Calculated properties

| formula | system | theory | remark | result |
|---|---|---|---|---|
| melt-quenched amorphous InGaZnO$_{4}$ (quench rate 3 K/ps) | O atom (bonded to 2 In and 2 Zn; 3.27 Å from the defect) at an O vacancy holding one H (charge +1; as H on metal; the missing O was bonded to 1 In, 1 Ga and 1 Zn; nearest metals Zn at 1.8 Å, In at 2.0 Å, Ga at 2.5 Å, Ga at 3.3 Å and In at 3.7 Å) | DFT-r2SCAN | such values missed their lab check; a learned potential made the glass | ¹⁷O quadrupolar coupling constant C_Q 3.93 MHz; electric field gradient asymmetry parameter 0.38 |
| amorphous indium gallium zinc oxide with an atomic ratio of In:Ga:Zn = 1:4:1 | O atom (bonded to 2 In and 1 Ga; 3.06 Å from the defect) at interstitial H (charge -1; as H on metal; nearest metals Zn at 1.7 Å, In at 1.8 Å, Ga at 2.8 Å, Ga at 2.9 Å and Ga at 3.4 Å) | HSE06 on r2SCAN geometries | such values missed their lab check; a learned potential made the glass; usually not the lowest form at this charge | ¹⁷O quadrupolar coupling constant C_Q 6.28 MHz |
| amorphous Ga-Zn-O with Ga:Zn = 1:5 | O atom (of a hydroxyl; neighbours Zn at 1.92 Å (which has 4 O), Zn at 1.95 Å (4 O); H at 0.991 Å; 0.99 Å from the defect) at interstitial H (charge +1; as a hydroxyl; nearest metals Zn at 2.5 Å, Zn at 2.5 Å, Zn at 2.6 Å, Zn at 2.8 Å and Zn at 2.9 Å) | DFT-r2SCAN | such values missed their lab check; a learned potential made the glass; includes a lasting rearrangement of the glass | ¹⁷O quadrupolar coupling constant C_Q -5.46 MHz; electric field gradient asymmetry parameter 0.72 |
| amorphous In-Zn-O with In:Zn = 2:1 | O atom (bonded to 4 In; 2.71 Å from the defect) at an O vacancy (charge +2; the missing O was bonded to 3 In; nearest metals In at 2.4 Å, In at 2.5 Å, Zn at 2.8 Å, In at 3.2 Å and In at 3.4 Å) | LAK on r2SCAN geometries | such values missed their lab check; a learned potential made the glass | ¹⁷O quadrupolar coupling constant C_Q 1.83 MHz |
| amorphous In-Ga-Zn oxide (In:Ga:Zn = 1:3:6) | O atom (bonded to 1 Ga and 3 Zn; 3.09 Å from the defect) at an O vacancy (charge 0; the missing O was bonded to 1 Ga and 3 Zn; nearest metals Zn at 1.5 Å, Ga at 2.2 Å, Zn at 2.4 Å, Zn at 2.6 Å and Ga at 3.1 Å) | HSE06 on r2SCAN geometries | such values missed their lab check; a learned potential made the glass; it may ionize in a larger cell | ¹⁷O quadrupolar coupling constant C_Q 4.14 MHz |
| amorphous Ga-Zn-O with Ga:Zn = 1:1 | O atom (bonded to 1 Ga and 3 Zn; 3.03 Å from the defect) at an O vacancy holding two H (charge +2; as one H on metal and a hydroxyl; the missing O was bonded to 2 Ga and 1 Zn; nearest metals Ga at 1.9 Å, Ga at 1.9 Å, Ga at 3.5 Å, Zn at 3.8 Å and Ga at 3.8 Å) | HSE06 on r2SCAN geometries | such values missed their lab check; a learned potential made the glass; includes a lasting rearrangement of the glass | ¹⁷O quadrupolar coupling constant C_Q 2.68 MHz |
| amorphous In-Ga oxide (In:Ga = 3:1) | O atom (bonded to 4 In at 2.14 to 2.37 Å), defect-free, quenched sample 6 | LAK on r2SCAN geometries | such values missed their lab check; a learned potential made the glass | ¹⁷O quadrupolar coupling constant C_Q 2.02 MHz |
| amorphous indium gallium zinc oxide with an atomic ratio of In:Ga:Zn = 10:1:1 | O atom (bonded to 2 In and 1 Ga; 1.98 Å from the defect) at interstitial H (charge +1; as a hydroxyl; nearest metals In at 2.6 Å, Ga at 2.7 Å, In at 2.7 Å, In at 3.3 Å and In at 3.4 Å) | LAK on r2SCAN geometries | such values missed their lab check; a learned potential made the glass; includes a lasting rearrangement of the glass | ¹⁷O quadrupolar coupling constant C_Q 3.30 MHz |
| amorphous Ga-Zn oxide (Ga:Zn = 5:1) | O atom (bonded to 4 Ga; to 3 Ga without the defect; 3.95 Å from the defect) at an O vacancy holding one H (charge -1; as H on metal; the missing O was bonded to 3 Ga; nearest metals Ga at 1.9 Å, Ga at 2.0 Å, Ga at 2.5 Å, Ga at 2.9 Å and Zn at 3.0 Å) | DFT-r2SCAN | such values missed their lab check; a learned potential made the glass; metals trap two of the electrons; includes a lasting rearrangement of the glass; the sign means little, as η is near 1 | ¹⁷O quadrupolar coupling constant C_Q -2.66 MHz; electric field gradient asymmetry parameter 0.99 |
| amorphous In-Ga-Zn oxide (In:Ga:Zn = 2:3:1) | O atom (bonded to 1 In and 2 Ga; 2.93 Å from the defect) at interstitial H (charge -1; as H on metal; nearest metals Ga at 1.5 Å, Ga at 2.4 Å, Ga at 2.8 Å, Ga at 3.1 Å and Ga at 3.3 Å) | HSE06 on r2SCAN geometries | such values missed their lab check; a learned potential made the glass; usually not the lowest form at this charge; includes a lasting rearrangement of the glass | ¹⁷O quadrupolar coupling constant C_Q 4.35 MHz |
| amorphous Ga-Zn oxide (Ga:Zn = 1:2) | O atom (bonded to 4 Zn; 3.53 Å from the defect) at interstitial H (charge -1; as H on metal; nearest metals Zn at 1.7 Å, Zn at 1.8 Å, Zn at 1.9 Å, Zn at 2.6 Å and Zn at 3.3 Å) | DFT-r2SCAN | such values missed their lab check; a learned potential made the glass; usually not the lowest form at this charge | ¹⁷O quadrupolar coupling constant C_Q -2.70 MHz; electric field gradient asymmetry parameter 0.64 |
| amorphous In-Ga-O with In:Ga = 1:5 | O atom (bonded to 1 In and 2 Ga at 1.85 to 2.09 Å), pristine structure from quench run 6 | r2SCAN with semicore states | such values missed their lab check; a learned potential made the glass | ¹⁷O quadrupolar coupling constant C_Q 5.93 MHz |
| amorphous In-Ga-O with In:Ga = 1:2 | O atom (bonded to 1 In and 2 Ga; to 2 In and 2 Ga without the defect; 2.13 Å from the defect) at an O vacancy (charge 0; the missing O was bonded to 1 In and 2 Ga; nearest metals In at 1.6 Å, Ga at 1.7 Å, Ga at 2.4 Å, Ga at 3.2 Å and Ga at 3.7 Å) | LAK on r2SCAN geometries | such values missed their lab check; a learned potential made the glass | ¹⁷O quadrupolar coupling constant C_Q 5.70 MHz |
| amorphous In-Ga-O with In:Ga = 2:1 | O atom (bonded to 2 In and 1 Ga; 3.08 Å from the defect) at an O vacancy (charge +2; the missing O was bonded to 2 In and 1 Ga; nearest metals Ga at 2.6 Å, In at 2.6 Å, In at 2.8 Å, In at 3.2 Å and In at 3.4 Å) | DFT-r2SCAN | such values missed their lab check; a learned potential made the glass; includes a lasting rearrangement of the glass | ¹⁷O quadrupolar coupling constant C_Q 5.93 MHz; electric field gradient asymmetry parameter 0.19 |
| amorphous indium gallium zinc oxide with an atomic ratio of In:Ga:Zn = 1:2:1 | O atom (bonded to 1 In, 1 Ga and 1 Zn; to 1 In and 2 Ga without the defect; 3.70 Å from the defect) at interstitial H (charge -1; as a hydroxyl; nearest metals Zn at 2.3 Å, Ga at 2.6 Å, In at 2.7 Å, In at 2.7 Å and In at 2.8 Å) | HSE06 on r2SCAN geometries | such values missed their lab check; a learned potential made the glass; metals trap two of the electrons, and in HSE06 such forms are almost never as stable as charge +1; includes a lasting rearrangement of the glass | ¹⁷O quadrupolar coupling constant C_Q 5.79 MHz |
| amorphous In-Zn-O with In:Zn = 5:1 | O atom (bonded to 4 In at 2.10 to 2.18 Å), pristine structure from quench run 5 | r2SCAN with semicore states | such values missed their lab check; a learned potential made the glass | ¹⁷O quadrupolar coupling constant C_Q -2.18 MHz |
| amorphous indium gallium zinc oxide with an atomic ratio of In:Ga:Zn = 1:1:4 | O atom (bonded to 1 Ga and 3 Zn; 3.09 Å from the defect) at an O vacancy holding two H (charge +2; as one H on metal and a hydroxyl; the missing O was bonded to 1 In, 1 Ga and 2 Zn; nearest metals Ga at 1.9 Å, Zn at 2.0 Å, In at 2.6 Å, Ga at 3.3 Å and Zn at 3.5 Å) | DFT-r2SCAN | such values missed their lab check; a learned potential made the glass; the structure isn't a minimum in HSE06 | ¹⁷O quadrupolar coupling constant C_Q 3.13 MHz; electric field gradient asymmetry parameter 0.59 |
| amorphous In-Zn-O with In:Zn = 1:2 | O atom (bonded to 2 In and 2 Zn at 1.99 to 2.16 Å) (the lower in coupling of 2 such), pristine structure from quench run 3 | r2SCAN with semicore states | such values missed their lab check; a learned potential made the glass | ¹⁷O quadrupolar coupling constant C_Q 1.28 MHz |
| amorphous In-Ga-O with In:Ga = 1:1 | O atom (bonded to 2 In and 1 Ga at 1.81 to 2.17 Å), pristine structure from quench run 8 | LAK on r2SCAN geometries | such values missed their lab check; a learned potential made the glass; the sign means little, as η is near 1 | ¹⁷O quadrupolar coupling constant C_Q 2.43 MHz |
| amorphous indium gallium zinc oxide with an atomic ratio of In:Ga:Zn = 3:2:1 | O atom (bonded to 1 In, 1 Ga and 1 Zn; 2.65 Å from the defect) at interstitial H (charge -1; as a hydroxyl; nearest metals Ga at 2.3 Å, In at 2.5 Å, Ga at 2.5 Å, In at 2.6 Å and In at 2.9 Å) | LAK on r2SCAN geometries | such values missed their lab check; a learned potential made the glass; metals trap two of the electrons, and in HSE06 such forms are almost never as stable as charge +1; includes a lasting rearrangement of the glass | ¹⁷O quadrupolar coupling constant C_Q 3.99 MHz |
| amorphous Ga-Zn oxide (Ga:Zn = 2:1) | O atom (bonded to 3 Ga; 3.17 Å from the defect) at an O vacancy (charge 0; the missing O was bonded to 2 Ga and 1 Zn; nearest metals Ga at 1.5 Å, Ga at 1.7 Å, Zn at 2.6 Å, Zn at 3.2 Å and Ga at 3.6 Å) | LAK on r2SCAN geometries | such values missed their lab check; a learned potential made the glass; the sign means little, as η is near 1 | ¹⁷O quadrupolar coupling constant C_Q -5.08 MHz |
| amorphous indium gallium zinc oxide with an atomic ratio of In:Ga:Zn = 2:1:2 | O atom (bonded to 3 In and 1 Zn; 2.88 Å from the defect) at an O vacancy holding one H (charge -1; as H on metal; the missing O was bonded to 3 In and 1 Ga; nearest metals Ga at 1.8 Å, In at 2.2 Å, In at 2.4 Å, In at 2.5 Å and Ga at 3.4 Å) | HSE06 on r2SCAN geometries | such values missed their lab check; a learned potential made the glass; it may ionize in a larger cell; metals trap two of the electrons, and in HSE06 such forms are almost never as stable as charge +1 | ¹⁷O quadrupolar coupling constant C_Q 3.40 MHz |
| amorphous indium gallium zinc oxide with an atomic ratio of In:Ga:Zn = 5:1:6 | O atom (neighbours Zn at 2.00 Å (which has 4 O), In at 2.09 Å (4 O), Zn at 2.11 Å (4 O), In at 2.30 Å (6 O); 2.69 Å from the defect) at an O vacancy (charge +2; the missing O was bonded to 2 In and 2 Zn; nearest metals Zn at 2.1 Å, In at 2.2 Å, In at 2.3 Å, Zn at 2.4 Å and Zn at 3.2 Å) | LAK on r2SCAN geometries | such values missed their lab check; a learned potential made the glass; the sign means little, as η is near 1 | ¹⁷O quadrupolar coupling constant C_Q 2.76 MHz; electric field gradient asymmetry parameter 0.91 |
| amorphous In-Zn-O with In:Zn = 1:3 | O atom (bonded to 1 In and 3 Zn; 2.17 Å from the defect) at an O vacancy holding two H (charge +2; as one H on metal and a hydroxyl; the missing O was bonded to 1 In and 3 Zn; nearest metals In at 1.9 Å, Zn at 2.2 Å, Zn at 2.2 Å, Zn at 2.3 Å and In at 3.3 Å) | HSE06 on r2SCAN geometries | such values missed their lab check; a learned potential made the glass | ¹⁷O quadrupolar coupling constant C_Q -2.09 MHz |